Calculated properties

HISS run on As vacancy near the interface of Al2O3 on cation-terminated In0.5Ga0.5As(001), 4.8 Å into the In0.5Ga0.5As from interface 2, the lower cation-terminated (001) face of In0.5Ga0.5As against Al2O3, at a site bonded to 2 Ga + 2 In (remark: one site in one model; one charge is only metastable; the defect moves or rebonds away from this site; includes a wider rearrangement of the stack; not converged with the cell's size; the same calculation in HSE06 missed its lab check) finished: energy of the -2/-3 transition level relative to the valence-band edge of In0.5Ga0.5As = 1.15 eV